DFT results

When As2 B5 N2 P1 (No. 8) is calculated with HISS+SOC, the theoretical smallest direct gap is 2.309 eV and the hole mass (harmonic mean over directions) is 0.302 m_e. We ran DD-r2SCANH on Rb2Zn2OSe2 (C2/m) (+2% uniaxial strain along [100], other dimensions held) and found that its theoretical smallest direct gap is 3.794 eV. When Ag1 I6 K2 Y1 (No. 146) is calculated with r2SCAN+SOC, the theoretical smallest direct gap is 3.159 eV. When Ag1 Ge1 Se4 Tl1 (No. 82) (on the lattice of AgInGeSe4) is calculated with PBEsol0, the theoretical smallest direct gap is 1.677 eV. When Ga2 In1 Se1 Te2 (No. 8) is calculated with HSE06+D3(BJ), the theoretical smallest direct gap is 1.772 eV. We ran hybrid DFT (HSE06) on Al1 B2 N3 (No. 186) (-0.5% biaxial strain in the (0001) plane) and found that its theoretical smallest direct gap is 6.578 eV. We ran HISS+SOC on Ge6 S2 Se3 Te1 (No. 12) (remark: doubtful: the gap is so narrow that the bands may be crossed or inverted) and found that its theoretical smallest direct gap is 0.105 eV. We ran evGW@r2SCAN on As4 Ga5 N1 (No. 119) and found that its theoretical smallest direct gap is 0.889 eV. When Ge1 O8 Ti1 Zr2 (No. 35) (on the lattice of HfZr2TiO8) is calculated with hybrid DFT (HSE06), the theoretical smallest direct gap is 3.678 eV. We ran PBE0 on As2 Na1 Rb1 Zn2 (No. 164) and found that its theoretical smallest direct gap is 1.863 eV. We ran vdW-DF3-opt2 on Cu2 Hf1 S3 (No. 12) and found that its theoretical smallest direct gap is 0.755 eV. We ran optPBE-vdW on Al1 As3 B1 In1 (No. 31) and found that its theoretical smallest direct gap is 0.355 eV.